Calculated properties

Within vdW-DF3-opt2, Nb3TaSe2 (P4mm, No. 99) (under biaxial strain of +3% in the (001) plane, other dimensions fixed) is found to have a calculated E_gap of 0.00 eV.